DFT results

Calculations on monoclinic GeTe₂ in P2₁/c with r2SCAN+rVV10 yield a magnetic moment of 0.00 μB/atom. With r2SCAN, we obtain for a (130)-oriented ZrSi2-type LuGe₂ surface a surface energy of 1.06 J m⁻². Calculations on a (103)-oriented tetragonal Re₂Al surface in I4/mmm with r2SCAN yield a surface energy of 2.93 J m⁻². Calculations on cubic Be₁₀Ge₃Te₁₆ in P-43n with r2SCAN+rVV10 yield a magnetic moment of 0.00 μB/atom. Calculations on monoclinic Cd₃(SH)S₂Cl in Pm with r2SCAN+rVV10 yield a density ρ of 4.16 g/cm^3, an energy relative to competing phases of 35 meV per atom and a cohesive energy (E_coh) of 2.86 eV per atom. Calculations on MoZnGa2 in I4/mmm with r2SCAN yield a K_0 of 156 GPa. With HSE06, we obtain for orthorhombic LiAl₆Sb₆I in Pmn2₁ a calculated min. direct gap of 1.85 eV. With r2SCAN+rVV10, we obtain for CaAg2Cd10 in Fmmm a density ρ of 8.29 g/cm^3, an energy relative to competing phases of 25 meV per atom, a cohesive energy (E_coh) of 1.81 eV per atom and a Fermi-level density of states of 0.40 per eV per atom.